Calculated properties

Within PBEsol, tetragonal ordered Zr0.5Hf0.5O2 in No. 88 is found to have a volume of 10.9 Å³ per atom. silicon-I(110) (5.8 Å film, hydrogen-capped) was studied in rSCAN, where its electron affinity equals 3.33 eV. A freestanding sheet of monoclinic Bi2InSbS2Te4 in No. 6 (2 layers) was studied in PBE+D3(BJ), where its cleavage energy equals 0.42 J/m². Ga4SnO8 in C2/m was studied in PBEsol, where its bulk modulus equals 154 GPa. A freestanding sheet of monoclinic HfPtS2Se2 in No. 6 (2 layers) was studied in r²SCAN+D3(BJ) (remark: doubtful), where its ionization potential equals 6.07 eV. Within PBEsol, PdPb4 in Ccce (remark: doubtful) is found to have a density of states within about 0.2 eV of the Fermi level of 0.505 states/eV per atom. Within PBE+D3(BJ), monoclinic Bi4S4Br3Cl in No. 6 is found to have a hole mass (harmonic mean over directions) of 0.827 m_e and an energy of mixing from BiSBr and BiSCl in the Pnma structure of 1.387 meV/atom. The (111) surface of δ-TiH2 in Fm-3m (10.2 Å film) was studied in r2SCAN, where its surface energy equals 1.35 J/m².